tetragonal ZnBaGe₃ (I4mm) / r²SCAN+SOC / heat of formation: -0.34 eV atom⁻¹
TlHI2 (C2/c) / rVV10 / directionally averaged hole effective mass (harmonic mean): 0.824 m₀ / isotropic shear modulus μ (Hill approximation): 3.08 GPa / polycrystalline Young's modulus (Hill): 8.61 GPa / Poisson's ratio (Hill): 0.397
tetragonal Cu₂PS₄ (I4̄2m), biaxially strained by +2.4% in the (001) plane, cell otherwise fixed / HSE06 (remark: doubtful: it relaxed to a cell whose proportions differ from the given one's by over 8%) / computed E_gap: 0.00 eV
BaRuN (P42/mmc) / MACE-MPA-0 (machine-learned potential) / wavenumber of the lowest-lying optical phonon at the Brillouin zone centre (negative if imaginary): 22.09 cm-1
orthorhombic Al₂GaBAs₄ (Pmm2), at the lattice parameters of GaAl₂BP₄ / PBEsol / computed smallest direct gap: 0.415 eV
orthorhombic Sc₄As₃Sb (Cmmm) / HSE06 / computed E_gap: 0.00 eV
monoclinic Hg₄Mg₂Se₅S (Cm) / r²SCAN / CBM effective mass: 0.07 m₀
hexagonal ZnAuHf (P6̄m2) / MS0 / mean atomic volume: 16.9 Å³/atom
hexagonal Pd₅Mo (P6̄2m) / PBEsol / bulk modulus K: 230 GPa
cubic Al₄YSr (F4̄3m), (110) plane strained biaxially by +0.5% / PET-OMAD-S (machine-learned potential) / wavenumber of the lowest-lying optical phonon at the Brillouin zone centre (negative if imaginary): 129.3 cm-1
tetragonal Al₂Se₅ (I4/m), uniaxially strained by +2% along [100] / HSE06 / computed smallest direct gap: 2.496 eV
trigonal Ca₂SrBaO₂Te₂ (P3m1), biaxially strained by +3.6% in the (0001) plane, cell otherwise fixed / HSE06 / computed smallest direct gap: 2.858 eV
MgBeCu2F8 (P-1) / HISS / vL (polycrystal): 5.769 km/s / speed of sound (shear waves, polycrystal): 3.238 km/s / θD from elastic constants: 493.3 K
tetragonal B₂CSe (I4̄2d) / LMBJ / CBM effective mass: 0.35 m₀
MgO (Fm-3m), +1% uniaxial strain along [111] / PBEsol / E_strained − E_unstrained: 0.946 meV/atom / uniaxial stress (+ tensile, − compressive): 3.308 GPa
monoclinic Al₄N₃P (Pm) / PET-OMat-S (machine-learned potential) (remark: without LO-TO splitting) / highest Γ-point phonon frequency: 704 cm-1
tetragonal Nb₃Te₂ (I4/mmm) / r²SCAN+D3(BJ) / computed E_gap: 0.00 eV
trigonal PtNiAs₂ (P3̄m1) / HSEsol / computed E_gap: 0.00 eV
trigonal Zn₂NaKAs₂ (P3̄m1) / PBEsol / elastic modulus C13: 11.53 GPa / elastic modulus C33: 38.27 GPa / elastic modulus C44: 15.78 GPa / Poisson's ratio (Hill): 0.222 / vL (polycrystal): 4.222 km/s / speed of sound (shear waves, polycrystal): 2.523 km/s
orthorhombic AlCu₅ (Cmmm) / MACE-MPA-0 (machine-learned potential) / bulk modulus K: 128 GPa
cubic Sr₃BaTe₄ (Pm3̄m) / r²SCAN / computed smallest direct gap: 2.096 eV
TiPdNiIn (F-43m) / MACE-MPA-0 (machine-learned potential) (remark: without LO-TO splitting) / highest Γ-point phonon frequency: 169 cm-1
rhombohedral Ge₂Sn₃ (R3m), (0001) plane strained biaxially by +3% / LDA / E_strained − E_unstrained: 17.29 meV/atom / average in-plane normal stress (+ tensile, − compressive): 3.160 GPa
tetragonal Bi₂O₂Te (I4/mmm), uniaxially strained by +1% along [001] / PBEsol / computed E_gap: 0.00 eV